Calculated properties

* ZrTiSe4, free-standing 2D crystal, in-plane strain: +1.6%, biaxial: PBE+SOC (remark: doubtful) vacuum work function 5.33 eV
* CoTiO2Br2, sheet: DFT-PBEsol (remark: doubtful) vacuum work function 5.73 eV
* HfZrSn2Te8, free-standing 2D crystal, in-plane strain: -0.75%, biaxial: DFT-r2SCAN vacuum work function 5.17 eV
* Ti2S2SeTe, sheet: DFT-PBEsol (remark: doubtful) vacuum work function 4.98 eV
* ZrReSe4, free-standing 2D crystal: vdW-DF2 vacuum work function 5.83 eV
* MoReSe4, free-standing 2D crystal: DFT-PBEsol vacuum work function 4.34 eV
* CoPd5Br2, free-standing 2D crystal, same cell size and shape as CoPd5I2: DFT-r2SCAN vacuum work function 5.36 eV
* WTeO6, free-standing 2D crystal: DFT-PBEsol (remark: doubtful) vacuum work function 8.75 eV
* TaWTe3S, sheet: DFT-r2SCAN vacuum work function 5.09 eV
* VMoSe3Te, free-standing 2D crystal: DFT-PBEsol (remark: doubtful) vacuum work function 5.42 eV
* TiSSe, free-standing 2D crystal, in-plane strain: -2.4%, biaxial: DFT (LDA) (remark: doubtful) vacuum work function 5.61 eV
* HfMoS4, sheet: DFT-PBEsol vacuum work function 6.19 eV
* VZrSe4, free-standing 2D crystal: DFT-r2SCAN vacuum work function 5.75 eV
* CaGeSe3, free-standing 2D crystal: DFT-PBEsol (remark: doubtful) vacuum work function 6.61 eV
* Re2S3Se, free-standing 2D crystal: DFT-PBE (remark: doubtful) vacuum work function 4.32 eV
* TiSe2, sheet, +2% biaxial strain in its plane: DFT-PBE vacuum work function 5.37 eV
* WReS4, sheet, +1% uniaxial strain along a shortest lattice vector: DFT-PBEsol vacuum work function 4.30 eV
* W2ReMoO8, free-standing 2D crystal, in-plane strain: +0.75%, biaxial: DFT (LDA) vacuum work function 5.20 eV
* SnSSe, free-standing 2D crystal, same cell size and shape as WSSe: HSEsol (remark: doubtful: this k-mesh is coarse for a metal) vacuum work function 5.73 eV
* H2MnO2, free-standing 2D crystal: PBE+D2 vacuum work function 1.93 eV
* TaSnTe4, free-standing 2D crystal: DFT-r2SCAN vacuum work function 5.00 eV
* SnTe2, free-standing 2D crystal: DFT-r2SCAN (remark: doubtful) vacuum work function 5.35 eV
* Sn2VSe6, free-standing 2D crystal, in-plane strain: +0.75%, biaxial: DFT-PBE vacuum work function 5.66 eV
* NbSnSe4, free-standing 2D crystal: RPBE vacuum work function 5.39 eV
* C, free-standing 2D crystal, in-plane strain: -2.4%, biaxial: DFT-PBEsol (remark: doubtful) vacuum work function 4.10 eV
* Ti2Te3S, free-standing 2D crystal, in-plane strain: -1.5%, biaxial: DFT-PBE (remark: doubtful) vacuum work function 4.90 eV
* Ge2S2TeSe, free-standing 2D crystal, in-plane strain: +0.8%, biaxial: DFT-PBE (remark: doubtful) vacuum work function 4.98 eV
* TaS2, free-standing 2D crystal, in-plane strain: +0.75%, biaxial: DFT-PBEsol vacuum work function 5.11 eV
* WMoTe4, free-standing 2D crystal, in-plane strain: +2%, biaxial: MS2 vacuum work function 4.66 eV
* ZrPtSe2Te2, free-standing 2D crystal: DFT-PBE (remark: doubtful) vacuum work function 4.43 eV
* ReMoS2Se2, free-standing 2D crystal, in-plane strain: +1.5%, biaxial: DFT (LDA) (remark: doubtful) vacuum work function 4.42 eV
* VSnS4, free-standing 2D crystal, +2% in-plane uniaxial strain perpendicular to the shortest lattice vector: DFT-PBEsol vacuum work function 5.93 eV